Computed values

When a (11$\bar{2}$0)-oriented WC-type niobium(III) nitride surface (5.9 Å film) is calculated with PBE, the electron work function is 3.96 eV. In the lab, NbN (phase not stated) shows a work function of 3.92 eV.

When the (110) surface of Ni3Sn4 (C2/m) (7.7 Å film) is calculated with optB88-vdW, the electron work function is 4.44 eV.

We ran PBE+D3(BJ) on a sheet of ZrTiSe4 (P2/m) (2 layers) and found that its electron work function is 5.34 eV.

We ran PW91 on the (001) surface of Ta$_{2}$Mo intermetallic (Fmmm, no. 69) (13.6 Å film) and found that its electron work function is 4.69 eV.

When a (111)-oriented film of Pt$_{3}$Zn intermetallic (about 9 Å thick, with Ga for the outermost Zn) is calculated with r2SCAN, the electron work function is 5.08 eV.

We ran PBE+D4 on a (110)-oriented B1 lutetium monoselenide surface (15.9 Å film) and found that its electron work function is 3.38 eV.

When the (001) surface of Ir$_{2}$Al$_{9}$ intermetallic (P2$_{1}$/c, no. 14) (13.1 Å film) is calculated with PBE, the electron work function is 4.36 eV.

When a (0001)-oriented rhombohedral elemental bismuth surface (R$\bar{3}$m, no. 166) (11.6 Å film) is calculated with PBE+D3(BJ), the electron work function is 4.22 eV. In experiments on Bi (rhombohedral, R-3m), the work function is 4.34 eV.

We ran r2SCAN on the (010) surface of NiCuAl intermetallic (Imm2, no. 44) (6.6 Å film) and found that its electron work function is 4.36 eV.

When the (010) surface of Ti3SeS2 (Cm) (9.8 Å film) is calculated with r2SCAN, the electron work function is 3.61 eV.

When the (010) surface of ZrRuP (zirconium ruthenium phosphide) (Pnma, no. 62) (3.9 Å film) is calculated with r2SCAN, the electron work function is 3.98 eV.

We ran r2SCAN on the (100) surface of scandium indium nitride Sc$_{5}$InN$_{6}$ (C2/m, no. 12) (4.8 Å film) and found that its electron work function is 3.41 eV.

When the (100) surface of WMo (Cmmm) (6.3 Å film) is calculated with rVV10, the electron work function is 4.36 eV.

When the (010) surface of WP2 (Cmc21) (22.4 Å film) is calculated with PBE, the electron work function is 4.91 eV.

When a (110)-oriented L10-ordered GaMn surface (9.4 Å film) is calculated with PBEsol, the electron work function is 4.60 eV.

We ran LDA+SOC on a nanosheet of HfSeTe (P3m1, no. 156) (4 layers) (remark: doubtful) and found that its electron work function is 4.97 eV.